crystal & space group & functional & maximum local magnetic moment [μ_B] & saturation magnetisation μ_0M_s [T] & min(E$_{non}$-FM) − E$_{FM}$ [meV per magnetic atom] \\
\hline
K$_{3}$CrOF$_{5}$ & #2 & r²SCAN+U & 2.40 & 0.00 & -5 \\